Computed values

Formula	Case	Method	Remark	hop length d over the migration barrier [Å]	max. net displacement of a matrix atom in the diffusion jump [Å]	Single-jump E_a from the less stable side (coarser settings) [eV]	Activation energy for that single hop out of the deeper well (coarser computational settings) [eV]
low-density amorphous SiO₂	one CH4 molecule, at one supercell's bottleneck, ringed by 8 Si and 8 O atoms and centred 2.62 Å from the nearest atom of the empty host, with a closest H–O contact of 2.31 Å	r2SCAN+rVV10	the glass is a bond-switching model	5.4	0.1	0.42	0.44
organosilicate glass (SiCOH) with CH3/Si = 1 (Si₂₂C₂₂O₃₃H₆₆ model)	one CO2 molecule, at the bottleneck of one simulation cell, centered 2.23 Å from the nearest atom of the unperturbed glass, shortest guest–host contact O···H 2.40 Å	r2SCAN+rVV10	the glass is a bond-switching model; one of the path's saddles is unconfirmed, so the barrier may be too low	2.7	1.0	0.02	0.20
fluorinated silica glass (SiOF) at 7 at.% F (simulated as Si₃₆F₈O₆₈)	one NH3 molecule, in a ring of 10 Si and 10 O atoms at the bottleneck of a single cell, with a closest contact of 2.00 Å (N–Si), centered 1.72 Å from the nearest atom in the unperturbed amorphous structure	r2SCAN+rVV10	the glass is a bond-switching model	3.9	0.4	0.53	0.64
porous organosilicate glass (SiCOH) with a CH3:Si ratio of 2:3 (Si₂₇C₁₈O₄₅H₅₄ model)	one CO molecule, at the bottleneck of one simulation cell, centered 3.03 Å from the nearest atom of the unperturbed glass, shortest guest–host contact O···H 2.97 Å	r2SCAN+rVV10	the glass is a bond-switching model; the gas only turns or shifts at the saddle; the top is approximate, as no saddle converged	0.3	0.1	0.04	0.04
a-Si₄O₅N₂	one Xe atom, diffusion bottleneck of a single cell, in an Si6N1O5 ring, centered 1.95 Å from the closest atom of the guest-free glass, closest contact d(Xe–O) = 2.69 Å	r2SCAN+rVV10	a learned potential made the glass	7.6	0.4	3.66	4.76
bridged organosilica glass (SiCOH) with 25% CH₂ and 75% O bridges (simulated as Si₃₂C₁₆O₄₈H₃₂)	one CO molecule, at one supercell's bottleneck, ringed by 7 Si and 7 O atoms and centred 2.46 Å from the nearest atom of the empty host, with a closest C–O contact of 2.69 Å	r2SCAN+rVV10	the glass is a bond-switching model	5.1	0.4	0.45	0.55
borophosphosilicate glass (Si₂₈B₆P₄O₇₅, B:P:Si = 3:2:14)	one triplet O2 molecule, at one cell's bottleneck, in a ring of 5 Si, 1 B, 1 P and 7 O atoms, centred 1.99 Å from the nearest atom of the undisturbed glass, closest contact O to O 2.50 Å	r2SCAN+rVV10	the glass is a bond-switching model; the search can miss sites where the gas takes an electron or reacts	4.5	0.3	0.29	0.70
amorphous ZrO2	one N2 molecule, at one cell's bottleneck, in a ring of 6 Zr and 6 O atoms, centred 1.32 Å from the nearest atom of the undisturbed glass, closest contact N to O 2.09 Å	r2SCAN+rVV10	a learned potential made the glass; bonds of the glass change; for the intact gas, which may also react with the glass; a lower path may be missing	1.9	1.3	0.11	2.26